BaMoSb2 [I4/mmm] was studied in GGA-PBE (remark: doubtful), where its density of states N(E) averaged over approximately EF ± 0.2 eV equals 0.548 states/eV per atom.
Cs2PtAuH6 [Fm-3m] was studied in GGA-PBE, where its density of states N(E) averaged over approximately EF ± 0.2 eV equals 0.174 states/eV per atom.